First-principles data

When the gas-phase dissociative electron attachment e⁻ + Si2H3 → SiHSiH + H⁻ (parent molecule: disilenyl radical) is calculated with ωB97M-V//ωB97X-D3(BJ) (remark: not checked against measurements), the thermodynamic threshold energy at 0 K is 1.26 eV. We ran ωB97M-V//ωB97X-D3(BJ) on the gas-phase dissociative ionization e⁻ + ZrF4(NH3) → ZrF4 + NH3⁺ + 2 e⁻ (remark: not checked against measurements) and found that its thermodynamic threshold energy at 0 K is 11.08 eV. When dissociative electron attachment to gas-phase WO2(NH2) producing WO2⁻ and NH2 is calculated with B2GP-PLYP-D3(BJ)//ωB97X-D3(BJ) (remark: not checked against measurements; spin-contaminated), the thermodynamic threshold energy at 0 K is 2.70 eV. We ran ωB97M-V//ωB97X-D3(BJ) on the gas-phase dissociative ionization e⁻ + BMe(OiPr) → B(OiPr) + CH3⁺ + 2 e⁻ (remark: not checked against measurements) and found that its thermodynamic threshold energy at 0 K is 12.01 eV. We ran ωB97M-V//ωB97X-D3(BJ) on the gas-phase dissociative electron attachment e⁻ + iPrCpH → iPrCp⁻ + H (parent molecule: 1-isopropylcyclopentadiene) (remark: not checked against measurements) and found that its thermodynamic threshold energy at 0 K is 1.68 eV. We ran PBE0-D3(BJ)//ωB97X-D3(BJ) on e + MoOF4 → O + MoF4+ + 2e (dissociative ionization, gas phase) (remark: not checked against measurements) and found that its thermodynamic threshold energy at 0 K is 15.11 eV. When the gas-phase ion-pair formation e⁻ + InMe2(StBu) → InMe(StBu)⁺ + CH3⁻ + e⁻ is calculated with ωB97M-V//ωB97X-D3(BJ) (remark: not checked against measurements), the thermodynamic threshold energy at 0 K is 8.72 eV. We ran B2GP-PLYP-D3(BJ)//ωB97X-D3(BJ) on the gas-phase dissociative electron attachment e⁻ + Si(OMe)3(O2CH) → Si(OMe)3⁻ + O2CH (remark: not checked against measurements) and found that its thermodynamic threshold energy at 0 K is 4.33 eV. When dissociative electron attachment to gas-phase SbBr2 yielding Br⁻ and SbBr is calculated with ωB97M-V//ωB97X-D3(BJ) (remark: not checked against measurements), the thermodynamic threshold energy at 0 K is -0.64 eV. When the gas-phase ion-pair formation e⁻ + ZrMeF → ZrMe⁺ + F⁻ + e⁻ is calculated with PBE0-D3(BJ)//ωB97X-D3(BJ) (remark: not checked against measurements; a ground state's spin is unsure), the thermodynamic threshold energy at 0 K is 9.57 eV. We ran CCSD(T)//ωB97X-D3(BJ) on the gas-phase dissociative electron attachment e⁻ + Y(SH)2 → Y(SH) + SH⁻ (remark: not checked against measurements) and found that its thermodynamic threshold energy at 0 K is 1.23 eV. When the dipolar dissociation (DD) channel e⁻ + AlH(SH) → H⁻ + [Al(SH)]⁺ + e⁻ (gas phase) is calculated with CCSD(T)//ωB97X-D3(BJ) (remark: not checked against measurements), the thermodynamic threshold energy at 0 K is 9.63 eV. We ran B2GP-PLYP-D3(BJ)//ωB97X-D3(BJ) on the gas-phase dissociative electron attachment e⁻ + P(tBu)Cl2 → P(tBu)Cl + Cl⁻ (remark: not checked against measurements) and found that its thermodynamic threshold energy at 0 K is -0.10 eV. We ran r2SCAN-D4//ωB97X-D3(BJ) on the gas-phase dissociative electron attachment e⁻ + ICl2 → ICl⁻ + Cl (remark: not checked against measurements) and found that its thermodynamic threshold energy at 0 K is -1.40 eV. When dissociative electron attachment to gas-phase Ni(CO)2(PF3) producing Ni(CO)2⁻ and PF3 is calculated with r2SCAN-D4//ωB97X-D3(BJ) (remark: not checked against measurements; the double hybrid and the other functionals disagree), the thermodynamic threshold energy at 0 K is 0.71 eV. When the gas-phase dissociative ionization e⁻ + Se(SiMe3)F → Se(SiMe3)⁺ + F + 2 e⁻ is calculated with B2GP-PLYP-D3(BJ)//ωB97X-D3(BJ) (remark: not checked against measurements), the thermodynamic threshold energy at 0 K is 11.64 eV. We ran r2SCAN-D4//ωB97X-D3(BJ) on the gas-phase dissociative electron attachment e⁻ + ZrCp2Cl → ZrCp2 + Cl⁻ (remark: not checked against measurements) and found that its thermodynamic threshold energy at 0 K is 1.64 eV. When the gas-phase dissociative ionization e⁻ + Ga(acac)2 → Ga(acac)⁺ + acac + 2 e⁻ (acac: acetylacetonato) is calculated with PBE0-D3(BJ)//ωB97X-D3(BJ) (remark: not checked against measurements), the thermodynamic threshold energy at 0 K is 9.81 eV. When the gas-phase ion-pair formation e⁻ + iPrNH2 → CH3CHNH2⁺ + CH3⁻ + e⁻ (parent molecule: isopropylamine) is calculated with r2SCAN-D4//ωB97X-D3(BJ) (remark: not checked against measurements), the thermodynamic threshold energy at 0 K is 9.03 eV. When the gas-phase ion-pair formation e⁻ + SeO → Se⁺ + O⁻ + e⁻ is calculated with B2GP-PLYP-D3(BJ)//ωB97X-D3(BJ) (remark: not checked against measurements), the thermodynamic threshold energy at 0 K is 12.60 eV. We ran PBE0-D3(BJ)//ωB97X-D3(BJ) on the gas-phase dissociative ionization e⁻ + Sc(MeCp)2 → Sc(MeCp) + MeCp⁺ + 2 e⁻ (remark: not checked against measurements; a ground state's spin is unsure) and found that its thermodynamic threshold energy at 0 K is 12.23 eV. When the dissociative attachment of a free electron to SiOClBr (gas phase, products SiClBr⁻ and O) is calculated with ωB97M-V//ωB97X-D3(BJ) (remark: not checked against measurements), the thermodynamic threshold energy at 0 K is 4.13 eV. We ran B2GP-PLYP-D3(BJ)//ωB97X-D3(BJ) on the gas-phase dissociative ionization e⁻ + LaCl3(C2H4) → LaCl3 + C2H4⁺ + 2 e⁻ (remark: not checked against measurements) and found that its thermodynamic threshold energy at 0 K is 11.03 eV. We ran r2SCAN-D4//ωB97X-D3(BJ) on the gas-phase ion-pair formation e⁻ + 2-C5F8 → C2F5⁺ + CF3CC⁻ + e⁻ (parent molecule: octafluoro-2-pentyne) (remark: not checked against measurements) and found that its thermodynamic threshold energy at 0 K is 10.36 eV.